Simulation summary

When an O atom (bonded to H and C, and to Ti of the surface) of intact adsorbed tBuCOOH on bare TiN(100) (coverage 0.86 per nm²) is calculated with r2SCAN ΔSCF on r2SCAN+rVV10 geometries (remark: not checked against measurements; at best metastable, as a reacted form is lower), the core-level O 1s binding-energy shift (relative to O bonded to H and C in gaseous tBuCOOH, after adding the adsorbate-free surface's work function) is -3.91 eV, the initial-state part of the O 1s shift (relative to O bonded to H and C in gaseous tBuCOOH, after adding the adsorbate-free surface's work function) is -0.98 eV and the final-state (screening) part of the O 1s shift (relative to O bonded to H and C in gaseous tBuCOOH, after adding the adsorbate-free surface's work function) is -2.93 eV.
When the reaction [C2H3O2]* + Hf(NMe2)4 → NMe2* + [C2H3O2]Hf(NMe2)3 (Hf(NMe2)4 = tetrakis(dimethylamido)hafnium) at a full inhibitor layer of acetic acid (bound by AcOH + NH2* → C2H3O2* + NH3; 4.3 per nm²), less one molecule per cell, on amorphous Si3N4 with 4.3 NH2 and 4.3 NH per nm² (1.16 nm² cell) is calculated with HSE06-D3(BJ)//r2SCAN+rVV10 (remark: not checked against measurements; its edge-sharing tetrahedra may be unusually reactive; one patch of a glass that a learned potential made; the separated products may be too high; the slab has a lower form), the reaction energy from the separated reactants to the separated products is -0.89 eV.